Simulation summary

Formula; System; Functional; Remark; Result
SiCl4 on the Si-terminated (111) surface of CoSi2 precovered with 5.4 Co/nm²; periodic surface cell of 1.12 square nanometres; optB88-vdW//rev-vdW-DF2; the same calculation in rev-vdW-DF2 missed its lab check on clean surfaces; adsorption energy (negative if bound) -1.06 eV
CO-precovered Ru(0001) (9.8 CO per nm²) with adsorbed N2H4; periodic surface cell of 1.02 square nanometres; rev-vdW-DF2; this method missed its lab check on clean surfaces; "adsorption energy (negative if bound) -2.27 eV; change in adsorption energy from the clean surface (positive if weaker) -0.53 eV"
Mo(C6H6)(CO)3 adsorbed on Mo(110) precovered with 9.1 NH per nm²; 1.75 nm² cell; rev-vdW-DF2; "this method missed its lab check on clean surfaces; the layer rearranges into a lower form than its reference"; adsorption energy (negative if bound) -3.79 eV
InMe3 adsorbed on GaN(10-10), with one OH on each top Ga and one H on each top N; adsorbed as the whole molecule, 1.01 per square nanometre; ωB97M-V//r2SCAN+rVV10; "not checked against measurements; at best metastable, as a reacted form is lower in r2SCAN+rVV10"; adsorption energy (negative if bound) -1.04 eV
OH on the bare surface of amorphous HfO2; adsorbed as the whole molecule, 0.84 per square nanometre; r2SCAN+rVV10; "not checked against measurements; one small patch, and a learned potential made the glass"; adsorption energy (negative if bound) -2.06 eV
AlH3(N(CH3)3) on the Ir(111) surface at an Cl precoverage of 6.8 per nm²; periodic surface cell of 1.03 square nanometres; RPBE//rev-vdW-DF2; "the same calculation in rev-vdW-DF2 missed its lab check on clean surfaces; an adsorbed state may be short-lived; it may split as it lands"; adsorption energy (negative if bound) -3.32 eV
SiH2Cl2 bound to hydroxylated monoclinic ZrO2(001), areal density of bridging OH 7.5/nm²; adsorbed as the whole molecule, 0.93 per square nanometre; HSE06-D3//r2SCAN+rVV10; "not checked against measurements; partly dissociated, with a bond stretched by over 18%"; adsorption energy (negative if bound) -2.05 eV
RuCp2 adsorbed on fluorinated α-Al2O3(1-102), with 8.2 terminal F and 8.2 bridging F per nm²; adsorbed as the whole molecule, 0.82 per square nanometre; r2SCAN+rVV10; "not checked against measurements; the clean slab may have lower forms; the surface is metastable, as it has a lower form; a bond of the surface opens"; adsorption energy (negative if bound) -2.38 eV
PH3 adsorbed on a fluorinated hexagonal La2O3(0001) surface carrying 15.0 F atoms per nm²; adsorbed as the whole molecule, 0.83 per square nanometre; RPBE-D3//r2SCAN+rVV10; "not checked against measurements; one of several forms of this termination; the surface is metastable, as it has a lower form"; adsorption energy (negative if bound) -0.37 eV
SiMe3Cl adsorbed on β-Si3N4(10-10) with 4.5 NH2 and 4.5 NH per nm²; coverage 0.76 per nm², intact; r2SCAN+rVV10; not checked against measurements; adsorption energy (negative if bound) -0.60 eV
SiH3N(CH3)2 on the Si-terminated (110) surface of Mo3Si precovered with 5.9 I/nm²; periodic surface cell of 1.35 square nanometres; rev-vdW-DF2; this method missed its lab check on clean surfaces; adsorption energy (negative if bound) -0.38 eV
Al(C2H5)3 adsorbed on Al-terminated Al3Ta(110) precovered with 7.2 Cl per nm²; 1.4 nm² cell; optB88-vdW//rev-vdW-DF2; "the same calculation in rev-vdW-DF2 missed its lab check on clean surfaces; the surface itself rearranges; the layer rearranges into a lower form than its reference; may include a further rebuilding of the surface"; adsorption energy (negative if bound) -1.00 eV